DFT results

| formula | space group | theory | lightness (L*) | CIELAB a* | b* | C*ab |
|---|---|---|---|---|---|---|
| Cu₂Ge₂La | P4/nmm, tetragonal | DFT-r2SCAN | 76 | 0.00 | 0.00 | 0.00 |
| GaIr₃Sc₂ | P-3m1, trigonal | DFT-r2SCAN | 77 | 0.00 | 12 | 12 |